Simulation summary

Formula & System & Theory & Remark & Distance from Co to its nearest atom [Å] \\
\hline
an extra Co atom in hydrogenated amorphous silicon carbonitride (SiCN:H) with 21% H & charge -1, mean over cells' lowest sites & r2SCAN & this method missed its lab check; the glass is a bond-switching model; the guest binds to a flaw of the glass in some cells & 1.69 \\